First-principles data

Crystal  Symmetry  Case  Functional  Result
Mg₃₀CdZnO₃₂  P4/mmm  -  DFT (r2SCAN)  r2SCAN phonon thermal conductivity in the a direction at 300 K from Boltzmann transport theory 21.62 W m-1 K-1; phonon thermal conductivity along b at 300 K from r²SCAN Boltzmann transport calculations 21.62 W m-1 K-1; lattice contribution to the c-axis thermal conductivity at 300 K from Boltzmann transport theory at the r2SCAN level 20.53 W m-1 K-1; phonon mean-free-path at a normalised accumulated thermal conductivity of 0.5 at 300 K (Peierls–Boltzmann equation, r²SCAN) 306.5 nm; lattice contribution to the thermal conductivity at 300 K (directional average, single isotope per element, r2SCAN + BTE) 22.06 W m-1 K-1; four-phonon scattering rate of heat-carrying phonons normalized to their total rate at 300 K (Boltzmann equation, r2SCAN functional) 3.7 %
MgHgIn  P-62m  -  DFT (r2SCAN)  density 8.28 g/cc; energy relative to competing phases 69 meV/atom; D(EF) 0.24 per eV per atom
HgCd₄S₅  R3m  -  Boltzmann transport at a constant relaxation time (r2SCAN's bands fitted to HSE06's, with spin-orbit coupling)  doping-optimized n-type power factor at 600 K for a 10 fs scattering time 4.1 μW/(cm K²); best-axis power factor S²σ at optimal electron doping at 600 K for a relaxation time of 10 fs 4.5 μW/(cm K²); p-type PF_max (600 K, τ = 10 fs) 13.5 μW/(cm K²); maximum p-type power factor along the best axis at 600 K (τ = 10 fs) 17.7 μW/(cm K²); conductivity mass for p-type doping of 10²¹ cm⁻³ at 600 K 1.38 m₀; thermopower at 600 K for hole doping of 10²¹ cm⁻³ within the constant scattering time approximation 75.6 μV/K
MnRhAs  P-62m  -  DFT (r2SCAN)  density 8.58 g/cc; energy relative to competing phases -19 meV/atom; cohesive energy of the solid 4.36 eV/atom; D(EF) 0.54 per eV per atom
CdGaSbS  R3m  temperature: 300, bands: hse06, carriers: electrons, doping: 18  strained cells' stresses (r2SCAN)  P-wave modulus (AMSET input) 91 GPa
Mg₂CdZn₂Se₅  Imm2  -  DFT (r2SCAN)  max. principal κL (300 K, BTE, r2SCAN) 8.20 W m-1 K-1
brownmillerite Ba₂In₂O₅  -  temperature: 300, mass of: O, mass: 64.0  Boltzmann equation in r2SCAN, with O's mass set to 64  r2SCAN Boltzmann-transport lattice thermal conductivity κ_lat at 300 K, averaged over x, y and z, with the mass of one element artificially changed 2.06 W m-1 K-1; lattice thermal conductivity along the most conductive direction at 300 K (BTE, r2SCAN, atomic mass of one element changed) 2.14 W m-1 K-1; minimum over directions of the lattice thermal conductivity κl at 300 K from r2SCAN Boltzmann transport with mass substitution on one element 1.94 W m-1 K-1; r2SCAN-BTE phonon thermal conductivity anisotropy factor (highest/lowest direction) at 300 K after changing the atomic mass of one element 1.10; r2SCAN BTE isotope-pure κph at T = 300 K, averaged over directions, with one element assigned a different mass 2.06 W m-1 K-1; mean phonon Γ/ω at 300 K (r2SCAN BTE, atomic mass of one species altered) 2.51 %
Laves phase Ti₂Ni₃Si  -  -  DFT (r2SCAN)  modulus of rigidity 108 GPa; elastic modulus 275 GPa